DFT results

PBE0-D3(BJ) run on gas-phase reaction TiCl3(dmae) → TiCl3 + dmae, dmae: 2-dimethylaminoethoxo (remark: not checked against measurements) finished: bond dissociation enthalpy at 298 K = 402.0 kJ/mol, reaction entropy at 298 K and 1 bar = 215 J/(mol K)
DFT-PBEsol run on (NH2 + H)/AlN(10-10) at full coverage (one NH2 atop each surface Al, one H atop each surface N), band of the N-H stretch of NH bonded to Al and Hf (one mode per cell) at the reacting site after the step N-H* + Hf(NEtMe)4 → N-Hf(NEtMe)3* + HNEtMe, 0.9 nm² cell (remark: the product may have lower forms) finished: mean length of the stretching bonds = 1.036 Å
r²SCAN+rVV10 run on Al-doped, O-deficient tetragonal Hf0.5Zr0.5O2 (P42/nmc) with Al on 12.5% of cation sites and compensating vacancies on 3.12% of O sites, clamped to the polar phase's (001) plane at 0% biaxial strain, in its own lowest orientation, one quasi-random Hf14Zr14Al4O62 cell (remark: the tetragonal cell is distorted, and is tetragonal only on average) finished: density = 7.680 g/cm³, effective polar phonon frequency = 281 cm-1
rev-vdW-DF2 run on an adlayer of atomic Cl on Si/Ti-terminated Ti5Si3(0001), 1.44 nm² cell (remark: not checked against measurements; the surface itself rearranges; at best metastable in rev-vdW-DF2; the program warned about an electronic state; may be far too high, as forms that rebuild the surface were set aside) finished: mean formation energy per adsorbate (12.5 per nm², against Cl2(g)) = -1.81 eV